{"compound": "Mo(110) (clean surface)", "system": "Mo(C6H6)2 adsorbed, 1.12 nm² cell", "method": "RPBE//r2SCAN+rVV10", "remark": "not checked against measurements; a structure isn't fully relaxed; crowded by its periodic images; the adsorbed molecule has a nearly broken bond", "molecular ΔE_ads (negative for binding) [eV]": -1.05}
{"compound": "gaseous V(acac)2O", "system": "from the crystal with space group P-1, 2 formula units per primitive cell", "method": "r2SCAN on an unrelaxed geometry taken from a crystal", "energy of the S = 3/2 state relative to the S = 1/2 state [kJ/mol]": 285}